Calculated properties

Calculations on the In_Hf-Zr_Hf associate in m-hafnium oxide (charge +1, spin 1, about C1 symmetry, nucleus: O with 2 Hf at 2.07 to 2.10 Å and 1 In at 2.08 Å, 2.77 Å from the atom with the most spin) with hybrid DFT (HSE06) yield an isotropic hyperfine parameter a for ¹⁷O of -6.84 MHz, a ¹⁷O dipolar hyperfine coupling T (A∥ = a_iso + 2T) of 3.14 MHz, an eQV_zz/h at the ¹⁷O nucleus of -2.87 MHz, an asymmetry parameter of the electric-field-gradient (EFG) tensor of 0.53, a spin density integrated over the atom's Voronoi cell of 0.069 electrons and a l = 0 projected spin population in the atom's PAW sphere of 0.002 electrons. With PBEsol on HSE06 geometries, we obtain for an Ir_Si center in α-quartz silica (charge -2, spin 1/2, about C1 symmetry, nucleus: O with 1 Si at 1.58 Å and 1 Ir at 1.99 Å, 1.99 Å from the atom with the most spin) an isotropic hyperfine parameter a for ¹⁷O of 3.56 MHz, a ¹⁷O dipolar hyperfine coupling T (A∥ = a_iso + 2T) of -14.5 MHz, an eQV_zz/h at the ¹⁷O nucleus of 4.92 MHz and a spin density integrated over the atom's Voronoi cell of 0.092 electrons.